HSE06 predicts that LiCa4B3N6 (Im-3m) has a computed band gap of 3.35 eV. r2SCAN gives the (0001) surface of CuZrS2 (P3m1) an E$_{surf}$ of 0.43 J/m². r2SCAN gives GeSn$_{2}$ (R$\bar{3}$m) a total magnetic moment per atom of 0.00 μ_B/atom. r2SCAN+rVV10 predicts that Be4As2S (P3m1) has an E$_{form}$ of -0.42 eV/atom. r2SCAN+U gives Fe2GaCrO6 (Cm) a computed band gap of 2.18 eV. r2SCAN+rVV10 predicts that N$_{2}$O$_{7}$Ti (C2/m) has a total magnetic moment per atom of 0.00 μ_B/atom. r2SCAN+rVV10 gives Pd$_{2}$S (I4$_{1}$/a) a total magnetic moment per atom of 0.00 μ_B/atom. r2SCAN+U gives CaFeO$_{4}$Ru (Pnma) a density of 5.73 g/cm^3 and a ΔE vs. competing phases of 74 meV atom⁻¹. r2SCAN+rVV10 gives GaNiS$_{4}$Sb (P2/m) a density of 4.14 g/cm^3, a ΔE vs. competing phases of 18 meV atom⁻¹ and a cohesive energy of 3.84 eV/atom. r2SCAN+rVV10 gives AgGaO$_{2}$Sn (C2/m) an E$_{form}$ of -1.22 eV/atom. r2SCAN+U gives LiNi2O4 (Imma) a density of 4.84 g/cm^3. r2SCAN predicts that Al$_{3}$F$_{17}$Sn$_{2}$ (C2/m) has a rigidity modulus of 67 GPa and a modulus of elasticity of 166 GPa. r2SCAN+rVV10 gives Mo2CoAs3 (R-3c) an E$_{form}$ of -0.18 eV/atom. r2SCAN predicts that Lu2RuO6 (P-1) has a computed band gap of 0.70 eV. r2SCAN+DMFT at 600 K with a fixed double counting predicts that FeGeNi (Cmcm) (double counting: fixed, bands: r2scan, kelvin: 600) has a minimum of the magnetic-ion character at the VBM and at the CBM (DMFT, 0 if gapless or if the gap is set by a wide band) of 0.00 %. r2SCAN+rVV10 gives Bi$_{2}$GaSnTe$_{6}$ (P2$_{1}$/m) a density of 6.83 g/cm^3, a ΔE vs. competing phases of 25 meV atom⁻¹, a cohesive energy of 2.93 eV/atom and a DOS at E$_{F}$ of 0.27 per eV per atom.